| Crystal | Space group | System | Functional | Result |
|---|---|---|---|---|
| ZrSnS4 | - | sheet, +0.8% uniaxial strain in its plane, at right angles to a shortest lattice vector | PET-MAD-S 1.6 (machine-learned potential) | strain energy 0.545 meV per atom; σ<sub>2D</sub> (uniaxial, tensile positive) 0.514 N/m |
| Pt<sub>2</sub>Ni<sub>6</sub>GeSi<sub>7</sub> | No. 6 | -3% biaxial strain in the (001) plane | SevenNet-0 (machine-learned potential) | strain energy 11.51 meV per atom; mean in-plane stress σ<sub>∥</sub> (positive = tensile) -4.729 GPa |
| CoNiSi<sub>4</sub> | No. 12 | +3% biaxial strain in the (001) plane, other dimensions held | LDA | strain energy 27.52 meV per atom; mean in-plane stress σ<sub>∥</sub> (positive = tensile) 10.98 GPa |
| NiPt<sub>3</sub>Si<sub>4</sub> | No. 6 | -2.4% biaxial strain in the (001) plane | MACE-MPA-0 (machine-learned potential) | strain energy 13.55 meV per atom; mean in-plane stress σ<sub>∥</sub> (positive = tensile) -6.440 GPa |
| SrZrO3 | Imma | -0.8% biaxial strain in the (001) plane | rigid-ion Morse (force field) | strain energy 1.674 meV per atom; mean in-plane stress σ<sub>∥</sub> (positive = tensile) -2.402 GPa |
| BaCaHf<sub>2</sub>O<sub>6</sub> | No. 6 | +1.5% uniaxial strain along [010] | PET-MAD-S 1.6 (machine-learned potential) | strain energy 2.159 meV per atom; uniaxial stress (tension positive) 3.330 GPa |
| Mg<sub>2</sub>GeSiO<sub>6</sub> | No. 146 | +2% biaxial strain in the (0001) plane | SevenNet-0 (machine-learned potential) | strain energy 10.50 meV per atom; mean in-plane stress σ<sub>∥</sub> (positive = tensile) 8.550 GPa |
| ordered Cd<sub>0.2</sub>Zn<sub>0.8</sub>S | No. 160 | +2.4% biaxial strain in the (0001) plane | PBEsol | strain energy 9.089 meV per atom; mean in-plane stress σ<sub>∥</sub> (positive = tensile) 3.095 GPa |